[r²SCAN] Nb2O3 (P4/m): magnetic moment = 0.00 μB/atom
[r2SCAN+rVV10] InLiTe2 (R-3m): formation energy = -0.66 eV/atom
[r²SCAN] Co2La3C3 (Cm): volume = 18.0 Å³/atom
[r2SCANh] Mg3Sb2 (P-3m1): formation energy = -0.53 eV/atom [experimental value: formation enthalpy -68.1 kcal/mol]
[r²SCAN] Li5Al2CrNb2O10 (R-3m): bulk modulus = 156 GPa
[r2SCAN+U+rVV10] CuSiO3 (P-1) (remark: the magnetic order is undecided): largest atomic moment = 0.76 μB, magnetisation = 0.00 T, lead of parallel spins over the best other order = -1 meV per magnetic atom
[r²SCAN] GaSi3N5 (P21): formation energy = -1.05 eV/atom
[r2SCAN+rVV10] TaY2Te5 (P-1): formation energy = -1.17 eV/atom